Calculated properties

monoclinic Sc4AsSb2Bi [P2/m] by PET-OMAD-S (machine-learned potential) => formation enthalpy -1.0 eV/atom
tetragonal ScMnAsO [P4/nmm], (001) in-plane biaxial strain of +1% by DFT-HSE06 => density of states N(E) averaged over approximately EF ± 0.2 eV 0.145 states/eV per atom, degree of spin polarisation around EF 16.56 %, largest on-site spin moment 4.399 Bohr magnetons, ΔE vs. the undeformed cell 1.727 meV atom⁻¹, average in-plane stress (σxx + σyy)/2 (tensile > 0) 1.712 GPa
trigonal HfZrTiO6 [P3m1] by r2SCAN+D3(BJ) => formation enthalpy -3.3 eV/atom
rhombohedral CsRbK2ZnSb2 [R3m], keeping the CsRbK2ZnAs2 lattice by DFT-HSE06 => computed electronic band gap 1.6 eV
orthorhombic Cu3Si [Pmm2] by DFT-r2SCAN => formation enthalpy 0.0 eV/atom; vs observed: Cu3Si (phase not stated): formation enthalpy -13.6 kJ/mol
CdI2-type HfS2 by PET-MAD-S 1.6+D3(BJ) (machine-learned potential) => average lattice thermal conductivity at 300 K 11.46 W/(m K), phonon thermal conductivity perpendicular to the c-axis at 300 K 16.32 W/(m K), lattice thermal conductivity in the c direction at 300 K 1.723 W/(m K), Tr(κL)/3 at 300 K with zero isotopic mass variance 11.55 W/(m K)
tetragonal CaMgGe [P4/nmm] by HSEsol => volume 23 Å^3/atom
cubic Hf3TiRh4As4 [P-43m] by PET-OMAD-S (machine-learned potential) => transverse wave speed cT in a polycrystalline solid 2.409 km/s, elastic Debye temperature θD 308.8 K
monoclinic Li2In2S3Se [C2] by DFT-r2SCAN => low-frequency dielectric constant 8
orthorhombic Ga3AlPAs3 [Pmm2], (001) in-plane biaxial strain of +1.5% by DFT-r2SCAN => ΔE vs. the undeformed cell 3.893 meV atom⁻¹, average in-plane stress (σxx + σyy)/2 (tensile > 0) 1.843 GPa
trigonal LiSnGaF6 [P312] by DD-RSH-CAM => computed electronic band gap 7.3 eV
Sc3In3AlGaN8 [P2/m] by r2SCAN+D3(BJ) => highest zone-center phonon frequency of the computed cell 670.9 cm^-1, ΔE_mix vs. P2/m Sc3In3Ga2N8 and P2/m Sc3In3Al2N8 0.105 meV atom⁻¹
rhombohedral BiTlF6 [R-3], +2.4% equibiaxial strain in (10-10), other strain components zero by DFT-PBEsol (remark: without LO-TO splitting) => highest phonon wavenumber at q = 0 (without LO–TO splitting) 502 cm^-1
orthorhombic Al3PAsSb [C2221] by DFT-PBEsol => mh* (harmonic average over directions) 0.289 m_e, Hill-averaged shear modulus GH 37.15 GPa, modulus of elasticity (Hill average) 94.52 GPa, Voigt-Reuss-Hill Poisson ratio ν_VRH 0.272, Vickers hardness predicted by an empirical model 5.610 GPa
Ca2RhCuN [P4/mmm] by DFT-HSE06 => bulk modulus 79 GPa
hexagonal Re3N [P-6m2] by DFT-HSE06 => volume 12 Å^3/atom